Relaxed structures from a DFT study of GaMe3 adsorbed on fluorinated bixbyite Y2O3(111), with 9.3 F per nm²

They can include metastable forms and reference structures, such as a clean host or a free molecule. Learned potentials proposed many of the starting structures, and made any amorphous part.

A slab (C3F18GaH9O63Y48), relaxed in r2SCAN+rVV10 with the first 40 atoms held:
142
Lattice="14.9658 0 0 -7.4829 12.9608 0 0 0 29" pbc="T T F"
O -0.028 6.558 5
O -1.793 9.699 5
O 1.81 9.658 5.001
O 3.585 6.307 5.317
O -3.818 6.697 5.316
O 0.222 12.912 5.317
O 9.199 3.11 5.449
O 7.665 6.412 5.45
O 10.955 0.029 5.457
O 5.573 3.434 5.451
O 2.027 3.454 5.459
O 9.457 9.473 5.458
Y 7.277 2.026 5.811
Y 9.565 5.29 5.811
Y 5.596 5.64 5.811
Y -0.003 8.639 5.75
Y -1.866 5.791 5.893
Y 3.393 8.45 5.894
Y -1.538 11.675 5.894
Y 11.103 2.109 6.04
Y 3.754 2.286 6.041
Y 1.62 5.535 6.039
Y 7.582 8.562 6.041
Y -3.504 8.785 6.039
Y 1.873 11.597 6.039
Y 0.318 2.337 6.259
Y -5.621 11.512 6.259
Y 5.294 12.068 6.259
O 1.976 0.774 6.368
O 13.301 1.325 6.368
O 7.161 10.857 6.368
O 5.379 0.816 6.641
O 11.563 4.25 6.64
O 5.496 7.889 6.642
O -0.355 4.382 6.806
O 3.86 10.463 6.805
O -3.515 11.072 6.805
O -1.696 7.598 7.076
O 1.743 7.694 7.076
O -0.058 10.624 7.076
O 7.544 2.29 7.984
O 5.673 5.309 7.972
O 9.228 5.397 7.98
O 11.06 1.893 8.205
O 3.57 2.446 8.216
O 7.795 8.621 8.211
O 1.98 5.155 8.35
O -4.038 8.645 8.35
O 2.055 12.115 8.334
O 0.315 2.213 8.427
O -5.746 11.555 8.42
O 5.407 12.135 8.423
Y 11.038 4.18 8.829
Y 5.819 7.448 8.82
Y 2.059 0.867 8.855
Y 5.586 1.32 8.914
Y 13.177 1.357 8.862
Y 7.199 10.741 8.853
Y 0.016 4.366 9.019
Y -3.712 10.756 8.995
Y 3.691 10.784 8.991
Y 9.123 1.187 9.104
Y 3.934 4.464 9.134
Y 9.362 7.299 9.131
Y 7.483 4.316 9.153
Y 1.854 7.303 9.195
Y -2.104 7.698 9.196
Y 0.239 10.915 9.184
O -3.523 12.897 9.609
F -0.003 0.003 9.702
O 7.261 0.031 9.728
O -1.97 3.476 9.695
O -0.194 6.548 9.695
O 1.922 9.538 9.696
O 5.458 9.508 9.67
O -1.728 9.846 9.684
O 11.287 6.22 9.841
O 3.916 6.669 9.827
O 5.676 3.298 9.9
O 9.344 3.311 9.95
O 7.42 6.416 9.96
O 12.934 1.008 11.152
O 1.901 1.206 11.178
O 7.581 10.71 11.177
O 0.198 4.24 11.328
O -3.926 10.683 11.308
O 3.763 11.017 11.288
O 9.441 0.94 11.354
O 3.544 4.266 11.393
O 9.381 7.723 11.372
O 5.583 1.134 11.512
O 1.823 7.481 11.492
O -1.958 7.668 11.504
O 0.1 10.84 11.497
F 5.662 7.573 11.624
O 7.48 4.282 11.686
F 11.192 4.259 11.689
Y 3.74 0.02 11.807
Y 5.616 9.825 11.827
Y 0.011 0.072 11.907
Y -1.744 3.168 11.899
Y -0.063 6.478 11.937
Y 1.91 9.7 11.947
Y -1.845 9.798 11.933
Y 7.412 0.018 11.957
Y 5.53 3.235 12.041
Y 3.644 6.421 12.015
Y -3.741 6.566 12.027
Y 9.285 3.128 12.088
Y 7.555 6.427 12.091
Y 11.227 0.007 12.254
Y 9.318 9.756 12.255
Y 1.795 3.159 12.419
F -1.853 5.345 12.874
F 3.814 8.731 12.906
O -0.124 2.013 12.973
F -0.004 8.656 13.021
F -1.992 11.846 12.971
F 5.739 11.859 12.989
F -5.686 11.989 13.006
F 3.707 2.071 13.117
F 11.242 2.129 13.113
F 5.492 5.465 13.063
F 9.427 5.519 13.091
F 7.427 8.697 13.112
F 7.618 1.998 13.161
F 1.833 5.432 13.181
F -3.837 8.66 13.224
F 2.025 11.812 13.222
H 2.005 3.948 14.913
Ga -0.097 2.159 14.952
H 12.442 3.184 14.957
H -6.993 12.584 15.124
H 2.581 2.281 15.182
H -1.315 4.465 15.162
C 1.734 2.958 15.303
C -1.558 3.429 15.407
H 6.247 12.828 15.433
C 14.725 0.29 15.592
H 1.643 3.138 16.38
H -1.707 3.383 16.49
H -0.046 0.26 16.668

A slab (C3F18GaH9O63Y48), relaxed in r2SCAN+rVV10 with the first 40 atoms held:
142
Lattice="14.9658 0 0 -7.4829 12.9608 0 0 0 29" pbc="T T F"
O -0.028 6.558 5
O -1.793 9.699 5
O 1.81 9.658 5.001
O 3.585 6.307 5.317
O -3.818 6.697 5.316
O 0.222 12.912 5.317
O 9.199 3.11 5.449
O 7.665 6.412 5.45
O 10.955 0.029 5.457
O 5.573 3.434 5.451
O 2.027 3.454 5.459
O 9.457 9.473 5.458
Y 7.277 2.026 5.811
Y 9.565 5.29 5.811
Y 5.596 5.64 5.811
Y -0.003 8.639 5.75
Y -1.866 5.791 5.893
Y 3.393 8.45 5.894
Y -1.538 11.675 5.894
Y 11.103 2.109 6.04
Y 3.754 2.286 6.041
Y 1.62 5.535 6.039
Y 7.582 8.562 6.041
Y -3.504 8.785 6.039
Y 1.873 11.597 6.039
Y 0.318 2.337 6.259
Y -5.621 11.512 6.259
Y 5.294 12.068 6.259
O 1.976 0.774 6.368
O 13.301 1.325 6.368
O 7.161 10.857 6.368
O 5.379 0.816 6.641
O 11.563 4.25 6.64
O 5.496 7.889 6.642
O -0.355 4.382 6.806
O 3.86 10.463 6.805
O -3.515 11.072 6.805
O -1.696 7.598 7.076
O 1.743 7.694 7.076
O -0.058 10.624 7.076
O 7.544 2.29 7.984
O 5.673 5.309 7.972
O 9.228 5.397 7.98
O 11.06 1.893 8.205
O 3.57 2.446 8.216
O 7.795 8.621 8.211
O 2.055 12.115 8.334
O 0.314 2.213 8.428
O 1.979 5.155 8.35
O -4.037 8.644 8.35
O -5.745 11.554 8.42
O 5.407 12.135 8.424
Y 11.038 4.18 8.829
Y 5.819 7.448 8.82
Y 2.058 0.867 8.855
Y 5.586 1.32 8.914
Y 13.177 1.357 8.862
Y 7.199 10.741 8.853
Y 0.016 4.366 9.019
Y -3.711 10.756 8.995
Y 3.691 10.784 8.991
Y 9.123 1.186 9.105
Y 3.933 4.464 9.134
Y 9.362 7.299 9.131
Y 7.483 4.316 9.153
Y 1.854 7.303 9.195
Y -2.104 7.697 9.196
Y 0.24 10.915 9.184
O -3.523 12.896 9.609
F -0.002 0.003 9.703
O 7.261 0.031 9.728
O -1.97 3.475 9.696
O -0.194 6.547 9.695
O 1.923 9.538 9.696
O 5.459 9.508 9.67
O -1.728 9.845 9.685
O 11.287 6.219 9.842
O 3.915 6.669 9.827
O 5.675 3.298 9.9
O 9.345 3.311 9.951
O 7.42 6.416 9.961
O 12.935 1.007 11.153
O 1.901 1.208 11.178
O 7.581 10.711 11.178
O 0.196 4.238 11.327
O -3.925 10.681 11.307
O 3.764 11.017 11.288
O 9.441 0.939 11.354
O 3.544 4.266 11.395
O 9.382 7.722 11.373
O 5.584 1.134 11.512
O 1.823 7.482 11.491
O -1.958 7.666 11.505
O 0.101 10.84 11.497
F 5.662 7.574 11.623
O 7.48 4.282 11.686
F 11.193 4.261 11.693
Y 3.741 0.02 11.807
Y 5.617 9.825 11.827
Y 0.012 0.073 11.908
Y -1.743 3.166 11.899
Y -0.062 6.477 11.938
Y 1.91 9.7 11.947
Y -1.844 9.797 11.933
Y 7.411 0.018 11.956
Y 5.53 3.235 12.041
Y 3.645 6.422 12.015
Y -3.74 6.566 12.028
Y 9.285 3.128 12.088
Y 7.555 6.427 12.091
Y 11.227 0.007 12.253
Y 9.319 9.755 12.255
Y 1.794 3.16 12.421
F -1.85 5.342 12.883
F 3.814 8.731 12.907
O -0.124 2.012 12.978
F -0.004 8.656 13.021
F -1.992 11.846 12.97
F 5.738 11.86 12.991
F -5.68 11.989 13.001
F 3.706 2.069 13.117
F 11.24 2.128 13.111
F 5.492 5.466 13.063
F 9.427 5.52 13.092
F 7.427 8.695 13.111
F 7.617 1.999 13.161
F 1.83 5.437 13.178
F -3.836 8.66 13.225
F 2.026 11.811 13.223
H 1.965 3.991 14.912
Ga -0.08 2.143 14.959
H 12.43 3.079 14.996
H -6.858 12.603 15.134
H 2.598 2.34 15.156
H -1.376 4.405 15.179
C 1.732 2.99 15.296
C -1.574 3.362 15.435
H 6.364 12.751 15.396
C -0.153 0.264 15.585
H 1.655 3.152 16.377
H -1.708 3.319 16.52
H 0.012 0.237 16.666

A slab (C3F18GaH9O63Y48), relaxed in r2SCAN+rVV10 with the first 40 atoms held:
142
Lattice="14.9658 0 0 -7.4829 12.9608 0 0 0 29" pbc="T T F"
O -0.028 6.558 5
O -1.793 9.699 5
O 1.81 9.658 5.001
O 3.585 6.307 5.317
O -3.818 6.697 5.316
O 0.222 12.912 5.317
O 9.199 3.11 5.449
O 7.665 6.412 5.45
O 10.955 0.029 5.457
O 5.573 3.434 5.451
O 2.027 3.454 5.459
O 9.457 9.473 5.458
Y 7.277 2.026 5.811
Y 9.565 5.29 5.811
Y 5.596 5.64 5.811
Y -0.003 8.639 5.75
Y -1.866 5.791 5.893
Y 3.393 8.45 5.894
Y -1.538 11.675 5.894
Y 11.103 2.109 6.04
Y 3.754 2.286 6.041
Y 1.62 5.535 6.039
Y 7.582 8.562 6.041
Y -3.504 8.785 6.039
Y 1.873 11.597 6.039
Y 0.318 2.337 6.259
Y -5.621 11.512 6.259
Y 5.294 12.068 6.259
O 1.976 0.774 6.368
O 13.301 1.325 6.368
O 7.161 10.857 6.368
O 5.379 0.816 6.641
O 11.563 4.25 6.64
O 5.496 7.889 6.642
O -0.355 4.382 6.806
O 3.86 10.463 6.805
O -3.515 11.072 6.805
O -1.696 7.598 7.076
O 1.743 7.694 7.076
O -0.058 10.624 7.076
O 7.544 2.29 7.984
O 5.673 5.309 7.972
O 9.228 5.397 7.98
O 11.06 1.893 8.205
O 3.57 2.446 8.216
O 7.795 8.621 8.211
O 2.054 12.115 8.334
O 0.314 2.213 8.428
O 1.979 5.155 8.35
O -4.038 8.645 8.35
O -5.746 11.555 8.42
O 5.407 12.135 8.424
Y 11.038 4.18 8.829
Y 5.819 7.448 8.82
Y 2.058 0.867 8.855
Y 5.586 1.32 8.914
Y 13.177 1.357 8.862
Y 7.199 10.741 8.853
Y 0.016 4.366 9.019
Y -3.712 10.756 8.995
Y 3.691 10.784 8.991
Y 9.123 1.186 9.105
Y 3.934 4.464 9.134
Y 9.362 7.299 9.131
Y 7.483 4.316 9.153
Y 1.854 7.303 9.195
Y -2.104 7.698 9.196
Y 0.239 10.915 9.184
O -3.523 12.897 9.609
F -0.003 0.003 9.702
O 7.261 0.031 9.728
O -1.971 3.476 9.695
O -0.194 6.548 9.695
O 1.922 9.537 9.696
O 5.458 9.508 9.67
O -1.728 9.845 9.685
O 11.287 6.22 9.842
O 3.915 6.669 9.827
O 5.676 3.298 9.9
O 9.344 3.311 9.951
O 7.42 6.416 9.961
O 12.934 1.008 11.152
O 1.9 1.207 11.178
O 7.581 10.711 11.177
O 0.197 4.239 11.326
O -3.926 10.682 11.308
O 3.763 11.017 11.288
O 9.441 0.939 11.354
O 3.544 4.266 11.393
O 9.382 7.723 11.373
O 5.584 1.134 11.511
O 1.823 7.481 11.492
O -1.959 7.668 11.504
O 0.1 10.84 11.497
F 5.661 7.573 11.624
O 7.48 4.282 11.686
F 11.192 4.26 11.693
Y 3.741 0.02 11.807
Y 5.616 9.825 11.827
Y 0.011 0.073 11.907
Y -1.744 3.168 11.899
Y -0.063 6.477 11.937
Y 1.91 9.7 11.947
Y -1.845 9.798 11.933
Y 7.411 0.018 11.956
Y 5.53 3.235 12.041
Y 3.645 6.421 12.016
Y -3.741 6.566 12.027
Y 9.285 3.128 12.088
Y 7.554 6.427 12.091
Y 11.227 0.007 12.254
Y 9.318 9.756 12.256
Y 1.794 3.159 12.418
F -1.852 5.345 12.876
F 3.814 8.731 12.907
O -0.125 2.014 12.974
F -0.005 8.656 13.021
F -1.992 11.846 12.971
F 5.738 11.859 12.989
F -5.685 11.99 13.006
F 3.706 2.07 13.116
F 11.241 2.128 13.113
F 5.492 5.465 13.063
F 9.427 5.521 13.093
F 7.426 8.696 13.112
F 7.616 1.999 13.161
F 1.832 5.43 13.182
F -3.836 8.661 13.224
F 2.026 11.811 13.223
H 12.452 3.209 14.932
H 2.012 3.938 14.913
Ga -0.096 2.16 14.954
H -7.004 12.583 15.115
H 2.581 2.268 15.172
H -1.299 4.471 15.194
C 1.739 2.948 15.303
C -1.554 3.432 15.409
H 6.239 12.831 15.432
C 14.718 0.289 15.589
H 1.659 3.124 16.381
H -1.729 3.361 16.487
H -0.049 0.253 16.664
